{"compound": "orthorhombic Fe2PtNi", "space_group": "Cmmm", "method": "EAM (force field)", "bulk elastic modulus [GPa]": 172}
{"compound": "BaSr2Nb3O9", "space_group": "P4/mmm", "method": "MACE-MPA-0 (machine-learned potential)", "bulk elastic modulus [GPa]": 166}